First-principles data

Crystal	Symmetry	Functional	D$_{calc}$ [g/cm³]	Mean distance to the closest neighbouring atom [Å]	Unit cell dimension a [Å]	Lattice parameter b [Å]	Cell length c [Å]	Interaxial angle β in the conventional cell [°]
Ga$_{5}$InSe$_{6}$	Cm, #8	r2SCAN+D3(BJ)	5.086	2.457	16.72	3.796	9.887	102.8